Simulation summary

With DD-RSH-CAM, we obtain for Sr on Si's site in 4H-SiC (P63mc) (on the 2a site with 4 C neighbours at a mean 1.88 Å) a shortest Sr–C bond length, q = -1 of 2.29 angstrom and a Δr(Sr) from the lattice site, q = -1 of 0.18 angstrom.